DFT results

[HSE03] Au3Cu13 (space group Amm2), neutral Au vacancy (next to 1 Au and 11 Cu), 32-atom cell: DOS near E_F (about ±0.4 eV) = 0.246 states/eV per atom
[r2SCAN+SOC] Ba₂Ag₄BiAs₃ (space group P4̄m2), neutral Kr at an interstitial site (Krᵢ), simulation box of 30 atoms: DOS near E_F (about ±0.4 eV) = 0.240 states/eV per atom